Computed values

DFT (PBE) gives orthorhombic Ge1 O8 Sn3 (Cmmm) (-1% [010] uniaxial strain) a reciprocal of the direction-averaged inverse hole effective mass of 1.539 m0.